Calculated properties

r²SCAN predicts that ordered Hf0.6Zr0.4N (#166) (pressurized to 8 GPa) has a calculated electronic band gap of 0.0 eV.